First-principles data

formula  case  method  remark  result
monoclinic HfO2  (Ba_Hf–Ca_Hf) defect complex  DFT-HSE06  the host may rearrange around Ba_Hf–Ca_Hf(-2)  metastable (−/2−) defect level above the top of the valence band 1.21 eV; metastable (−/2−) defect level below the bottom of the conduction band 4.48 eV; metastable (2−/3−) defect level above the top of the valence band 2.37 eV; metastable (2−/3−) defect level below the bottom of the conduction band 3.32 eV
monoclinic ZrO2  (Mg_Zr–H_i) defect complex  DFT-HSE06  -  metastable (0/−) defect level above the top of the valence band 0.71 eV; metastable (0/−) defect level below the bottom of the conduction band 4.49 eV; metastable (2−/3−) defect level above the top of the valence band 3.48 eV; metastable (2−/3−) defect level below the bottom of the conduction band 1.73 eV